Computed values

Task: estimate the DFT (r2SCAN) result for orthorhombic BiErGeO5 in Pbca (remark: 4f levels left out).
Answer: computed energy gap including spin-orbit interaction 3.71 eV and computed SOC-corrected minimum direct gap 3.78 eV

Q: What does DFT (r2SCAN) give for FePd3Al4 in P4/mmm (remark: The state that began with all its spins parallel has lost its moments, and lies 100 meV per spin above this order in r2SCAN, which is far less than parallel spins do in the model. So its spins don't follow the model, and none of these values can be relied on)?
A: The antiferromagnetic ordering temperature is 439 K and the magnon bandwidth is 331 meV.

Task: estimate the DFT (r2SCAN) result for La5InGe2 in I4/mcm.
Answer: principal EFG component Vzz at the In site -0.69 ×10²¹ V/m², η of the EFG at In 0.00, abs(CQ) for In 12.9 MHz, highest nuclear quadrupole resonance frequency of indium 2.14 MHz, principal EFG component Vzz at the Ge site 4.85 ×10²¹ V/m² and η of the EFG at Ge 0.89

Q: What does DFT (r2SCAN) give for Co2Si on Si(111)?
A: The interface energy is 0.08 J/m².